Simulation summary

## TlPrTe2 in R-3m, carriers: electrons
PBEsol, with HSE06's band energies results
best-axis electron mobility from a full-matrix-element calculation: 58 cm²/Vs
ab-plane electron mobility μ_e for tetragonal, trigonal or hexagonal symmetry: 58 cm²/Vs
μ_e ∥ c in a uniaxial crystal: 44 cm²/Vs
n-type weighted mobility: 130 cm²/Vs
electron momentum relaxation time: 22 fs
magnitude of the Seebeck coefficient at an electron concentration of 10¹⁸ cm⁻³ in that model: 540 μV K⁻¹

## TlAgI2 in I4/mcm, tetragonal, carriers: electrons
PBEsol, with HSE06's band energies results
best-axis electron mobility from a full-matrix-element calculation: 35 cm²/Vs
ab-plane electron mobility μ_e for tetragonal, trigonal or hexagonal symmetry: 30 cm²/Vs
μ_e ∥ c in a uniaxial crystal: 35 cm²/Vs
n-type weighted mobility μ_n(m_d*/m_0)^(3/2): 11 cm²/Vs
electron momentum relaxation time: 9 fs
magnitude of the Seebeck coefficient at an electron concentration of 10¹⁸ cm⁻³ in that model: 420 μV K⁻¹

## Th3P4 in I-43d, cubic, carriers: electrons
PBEsol, with HSE06's band energies results
best-axis electron mobility from a full-matrix-element calculation: 560 cm²/Vs
n-type weighted mobility μ_n(m_d*/m_0)^(3/2): 190 cm²/Vs
electron momentum relaxation time: 100 fs
magnitude of the Seebeck coefficient at an electron concentration of 10¹⁸ cm⁻³ in that model: 350 μV K⁻¹
acoustic phonon contribution to electron resistivity (to the nearest 5%): 5 %
m*_DOS (electrons, HSE06 bands): 0.48 m_0

## Zn2GaAsS2 in Cmc21, orthorhombic, carriers: electrons
PBEsol, with HSE06's band energies results
best-axis electron mobility from a full-matrix-element calculation: 970 cm²/Vs
n-type weighted mobility μ_n(m_d*/m_0)^(3/2): 55 cm²/Vs
electron momentum relaxation time: 83 fs
magnitude of the Seebeck coefficient at an electron concentration of 10¹⁸ cm⁻³ in that model: 210 μV K⁻¹
acoustic phonon contribution to electron resistivity (to the nearest 5%): 0.00 %
m*_DOS (electrons, HSE06 bands): 0.16 m_0

## RbTlO2 in R-3m, rhombohedral, carriers: electrons
PBEsol, with HSE06's band energies results
best-axis electron mobility from a full-matrix-element calculation: 200 cm²/Vs
ab-plane electron mobility μ_e for tetragonal, trigonal or hexagonal symmetry: 200 cm²/Vs
μ_e ∥ c in a uniaxial crystal: 130 cm²/Vs
n-type weighted mobility μ_n(m_d*/m_0)^(3/2): 29 cm²/Vs
electron momentum relaxation time: 31 fs
magnitude of the Seebeck coefficient at an electron concentration of 10¹⁸ cm⁻³ in that model: 290 μV K⁻¹

## rutile GeO2 in P42/mnm, tetragonal, carriers: electrons
PBEsol, with HSE06's band energies results
best-axis electron mobility from a full-matrix-element calculation: 500 cm²/Vs
ab-plane electron mobility μ_e for tetragonal, trigonal or hexagonal symmetry: 360 cm²/Vs
μ_e ∥ c in a uniaxial crystal: 500 cm²/Vs
n-type weighted mobility μ_n(m_d*/m_0)^(3/2): 59 cm²/Vs
electron momentum relaxation time: 65 fs
magnitude of the Seebeck coefficient at an electron concentration of 10¹⁸ cm⁻³ in that model: 280 μV K⁻¹

## NaPrCd2S4 in P-3m1, carriers: electrons
PBEsol, with HSE06's band energies results
best-axis electron mobility from a full-matrix-element calculation: 170 cm²/Vs
ab-plane electron mobility μ_e for tetragonal, trigonal or hexagonal symmetry: 170 cm²/Vs
μ_e ∥ c in a uniaxial crystal: 160 cm²/Vs
n-type weighted mobility μ_n(m_d*/m_0)^(3/2): 18 cm²/Vs
electron momentum relaxation time: 23 fs
magnitude of the Seebeck coefficient at an electron concentration of 10¹⁸ cm⁻³ in that model: 270 μV K⁻¹

## ordered Ba0.5Sr0.5B2C2 in I422, tetragonal, carriers: electrons
PBEsol, with HSE06's band energies results
best-axis electron mobility from a full-matrix-element calculation: 130 cm²/Vs
ab-plane electron mobility μ_e for tetragonal, trigonal or hexagonal symmetry: 130 cm²/Vs
μ_e ∥ c in a uniaxial crystal: 41 cm²/Vs
n-type weighted mobility μ_n(m_d*/m_0)^(3/2): 130 cm²/Vs
electron momentum relaxation time: 42 fs
magnitude of the Seebeck coefficient at an electron concentration of 10¹⁸ cm⁻³ in that model: 470 μV K⁻¹

## ordered In0.2Al0.8Sb in I-4, tetragonal, carriers: electrons
PBEsol, with HSE06's band energies results
best-axis electron mobility from a full-matrix-element calculation: 380 cm²/Vs
μ_e ∥ c in a uniaxial crystal: 380 cm²/Vs
n-type weighted mobility μ_n(m_d*/m_0)^(3/2): 460 cm²/Vs
electron momentum relaxation time: 58 fs
magnitude of the Seebeck coefficient at an electron concentration of 10¹⁸ cm⁻³ in that model: 480 μV K⁻¹
m*_DOS (electrons, HSE06 bands): 1.20 m_0

## LiAlC in Pnma, carriers: electrons
PBEsol, with HSE06's band energies results
best-axis electron mobility from a full-matrix-element calculation: 1200 cm²/Vs
n-type weighted mobility μ_n(m_d*/m_0)^(3/2): 440 cm²/Vs
electron momentum relaxation time: 190 fs
magnitude of the Seebeck coefficient at an electron concentration of 10¹⁸ cm⁻³ in that model: 380 μV K⁻¹
acoustic phonon contribution to electron resistivity (to the nearest 5%): 5 %
m*_DOS (electrons, HSE06 bands): 0.58 m_0

## WSeS in P-6m2, hexagonal, carriers: electrons
PBEsol, with HSE06's band energies results
best-axis electron mobility from a full-matrix-element calculation: 450 cm²/Vs
ab-plane electron mobility μ_e for tetragonal, trigonal or hexagonal symmetry: 450 cm²/Vs
μ_e ∥ c in a uniaxial crystal: 8 cm²/Vs
n-type weighted mobility: 530 cm²/Vs
electron momentum relaxation time: 82 fs
magnitude of the Seebeck coefficient at an electron concentration of 10¹⁸ cm⁻³ in that model: 470 μV K⁻¹

## BeSnP2 in I-42d, tetragonal, carriers: electrons
PBEsol, with HSE06's band energies results
best-axis electron mobility from a full-matrix-element calculation: 440 cm²/Vs
ab-plane electron mobility μ_e for tetragonal, trigonal or hexagonal symmetry: 440 cm²/Vs
μ_e ∥ c in a uniaxial crystal: 55 cm²/Vs
n-type weighted mobility μ_n(m_d*/m_0)^(3/2): 270 cm²/Vs
electron momentum relaxation time: 61 fs
magnitude of the Seebeck coefficient at an electron concentration of 10¹⁸ cm⁻³ in that model: 420 μV K⁻¹